Task: estimate the r2SCAN meta-GGA result for Mg4B6O12Se in I-43m.
Answer: bulk modulus 174 GPa